- ScHfAu2 (space group Fm-3m): DFT (PBEsol) atomic volume 18.9 Å3/atom